DFT results

According to rev-vdW-DF2, the transfer of one iodine atom from AlI3* to the surface, leaving AlI2*, on CoAl(110) (Al/Co-terminated, 6.6 preadsorbed CO/nm²) (0.91 nm² cell) (remark: this method missed its lab check on clean surfaces' barriers; the saddle has no imaginary mode on a rigid slab; the layer rearranges into a higher form than its reference, and a lower one may exist; it binds differently on the clean surface) has a TS energy shift, covered minus clean surface, gas-referenced of 2.51 eV.
According to harmonic transition-state theory on r2SCAN+rVV10//rev-vdW-DF2, the reaction Mo((CH3)3CN)2(N(CH3)2)2* → Mo((CH3)3CN)(N(CH3)2)2* + (CH3)3CN* on Si-terminated tetragonal MoSi2(112) precovered with 3.6 I per nm² (1.65 nm² cell) (remark: the same calculation in rev-vdW-DF2 missed its lab check on clean surfaces' barriers; the surface itself rearranges; may be too fast, as any rise to the separated fragments isn't counted) has a log10 k_fwd (s⁻¹) at 200 °C of -13.4, a log10 k_fwd (s⁻¹) at 300 °C of -8.9, a log10 k_fwd (s⁻¹) at 400 °C of -5.6 and a common logarithm of the reaction probability per surface collision from the gas phase at 300 °C, layer blocking not included of -7.2.
At the rev-vdW-DF2 level, Al(N(CH3)2)2Cl adsorbed on the Al/Ru-terminated RuAl(110) surface (remark: this method missed its lab check on binding energies) shows a ΔG_ads (harmonic approximation, 200 °C, 10 Pa) of -1.41 eV, a ΔG_ads (harmonic approximation, 300 °C, 10 Pa) of -1.09 eV and a ΔG_ads (harmonic approximation, 400 °C, 10 Pa) of -0.78 eV.
At the ωB97M-V//ωB97X-D3(BJ) level, the gas-phase protolysis Al(CH3CH(CH3)O)(CH3)2 + CH3OH → Al(CH3O)(CH3)2 + CH3CH(CH3)OH (remark: this method missed its lab check on activation energies; the saddle lies below the separated products) shows an enthalpy of activation at 298 K (singlet pathway, from separated reactants) of -64.0 kJ/mol.
According to ωB97M-V//r2SCAN+rVV10, the reaction Sc(tfac)* + F* + Htfac(g) → Sc(tfac)2* + HF(g) (tfac = trifluoroacetylacetonate) at a top Sc atom (originally bonded to 5 F) on ScF3(100) at its fivefold site (1.62 nm² cell) (remark: not checked against measurements; a state may be metastable; includes a rearrangement of the surface) has an energy change on ligand uptake of 0.39 eV.
According to RPBE on r2SCAN geometries, the vanadium interstitial in Mo2N (I41/amd) (remark: not checked against measurements; the host's order may not be its lowest; the perfect host can distort, which makes this less sure) has a solution energy of V relative to bulk V of 4.41 eV.
At the r2SCAN-D4/SMD//B3LYP-D4 level, H3PO4-induced Ge–O bond scission in GeF3-OSi(OH)3 (a cluster representing germanium silicate) in water (3 further explicit waters, etchant at 1 mol/L, an alternative to the lowest path found, associative path) (remark: this method missed its lab check; rough, as a constrained structure stands in for a saddle) shows a maximum Gibbs energy rise from the reactants or any minimum to a later transition state at 25 °C of 54.5 kJ/mol.
According to r2SCAN+rVV10, a single Ti adatom on monolayer MoTe2 (remark: this method missed its lab check on barriers) has an adatom migration barrier for hopping in the most favorable direction of 0.381 eV.
According to DFT-r2SCAN, an In atom (bonded to 6 O; to 5 O without the defect; 2.61 Å from the defect) at interstitial H (charge -1; as a hydroxyl; nearest metals In at 2.6 Å, In at 2.8 Å, In at 2.8 Å, In at 2.8 Å and In at 3.2 Å) in amorphous oxide of In and Zn in the atomic ratio 2:1 (remark: such values missed their lab check, which had only other elements; a learned potential made the glass; it may ionize in a larger cell; metals trap two of the electrons, and in HSE06 such forms are almost never as stable as charge +1; includes a lasting rearrangement of the glass) has an indium-115 quadrupolar coupling C_Q of 261 MHz and an electric field gradient asymmetry parameter of 0.57.
According to DFT-r2SCAN, molybdenum interstitial in amorphous ZrO2 (charge 0, mean over cells) (remark: not checked against measurements; a learned potential made the glass; an electronic state is unsure) has an effective migration barrier over 10 Å, measured from the lowest site of 3.34 eV.
At the DFT-r2SCAN level, an O atom (bonded to 3 In and 1 Ga; 2.78 Å from the defect) at interstitial H (charge -1; as a hydroxyl; nearest metals Ga at 2.4 Å, In at 2.5 Å, In at 2.7 Å, In at 2.7 Å and In at 2.8 Å) in amorphous oxide of In and Ga in the atomic ratio 2:1 (remark: such values missed their lab check; a learned potential made the glass; metals trap two of the electrons, and in HSE06 such forms are almost never as stable as charge +1; the sign means little, as η is near 1) shows a ¹⁷O QCC (C_Q) of -2.19 MHz and an electric field gradient asymmetry parameter of 0.94.
At the r2SCAN+rVV10 level, monolayer AlGaS2Se in the α-In2Se3 structure (bottom to top: S-Al-Se-Ga-S) (the polar form is the one with its fourfold metal below, lowest form kept from a search in a 1×2 cell, on the polar form's lattice, space group P3m1) (remark: not checked against measurements; only roughly relaxed, and may have returned to the polar or another known form) shows an energy relative to the polar form of -342.00 meV per 5-atom cell, a magnitude of ΔV across it of 1.80 V and a distance between the top and bottom atomic planes of 6.01 angstrom.
According to DFT-PBEsol, Ti_Al substitutional defect at the coincidence-site interface of Al3Sc(111) and N-terminated WC-structured TaN(0001) (one solute atom per 0.87 nm², matched at 1:4 surface cells, rotated by 0°, TaN strained by -1.6% and -1.6%) (remark: not checked against measurements; an idealized interface, with no sites tried inside the TaN; a lower, rearranged form isn't counted) has a segregation energy at the most stable site, relative to a substitutional site in bulk Al3Sc (negative = favorable segregation) of -1.44 eV.
At the DD-r2SCAN level, N incorporated on the O sublattice in rutile GeO2 (P42/mnm) (net spin 0 μB at charge +5 and 1 μB at charge +4, in a metastable form at charge +4) (remark: it has rearranged away from the named sites; the same atoms are lower as another defect; an unsure charge correction; from an extrapolated curve; such values missed their lab check) shows an E_rel (q = +4, from the q = +5 geometry) of 1.45 eV and a Huang-Rhys parameter for charge state +4, from the relaxed geometry of charge state +5 of 30.
At the PBEsol on r2SCAN geometries level, Zr on Si's site in Ti5Si3 (P63/mcm) (remark: not checked against measurements) shows a defect formation energy of dissolved Zr, chemical potentials fixed by bulk Zr and bulk Si of 4.10 eV.
At the r2SCAN with semicore states level, an O atom (bonded to 2 In and 2 Zn at 1.96 to 2.28 Å) in amorphous oxide of In and Zn in the atomic ratio 1:1 (defect-free, quenched sample 7) (remark: such values missed their lab check; a learned potential made the glass) shows a ¹⁷O QCC (C_Q) of 1.63 MHz.